Computed values

At the GGA-PBE level, Mn2VF6 [P42/mnm] shows a largest atomic moment of 4.17 μB, a magnetisation of 0.00 T and a lead of parallel spins over the best other order of -42.4 meV per magnetic atom.
According to r²SCAN, Co2Ni2Be3P [P-4m2, tetragonal] has a largest atomic moment of 1.04 μB, a magnetisation of 0.00 T, a size of the spin polarisation at Fermi level of 0.0 % and a lead of parallel spins over the best other order of -9 meV per magnetic atom.
At the r²SCAN level, Sr2Cr3NiAs4 [C2/m] shows a largest atomic moment of 3.05 μB, a magnetisation of 0.00 T, a size of the spin polarisation at Fermi level of 0.0 % and a lead of parallel spins over the best other order of -100 meV per magnetic atom.
At the r²SCAN level, CaVO2 [R-3m, rhombohedral] shows a largest atomic moment of 2.12 μB, a magnetisation of 0.00 T and a lead of parallel spins over the best other order of -176 meV per magnetic atom.
At the r²SCAN level, LiBiNi2O6 [R3] shows a largest atomic moment of 1.60 μB, a magnetisation of 0.00 T and a lead of parallel spins over the best other order of -3 meV per magnetic atom.
According to r2SCAN+U, CeAlF6 [R-3] (remark: the magnetic order is undecided) has a largest atomic moment of 0.94 μB, a magnetisation of 0.10 T and a lead of parallel spins over the best other order of 0.0 meV per magnetic atom.
According to r2SCAN+rVV10, CuNi4O5 [C2/m, monoclinic] has a largest atomic moment of 1.57 μB and a magnetisation of 0.00 T.
According to r2SCAN+rVV10, Cs2FeSbSe4 [P-1, triclinic] has a largest atomic moment of 3.46 μB, a magnetisation of 0.00 T and a lead of parallel spins over the best other order of -304 meV per magnetic atom.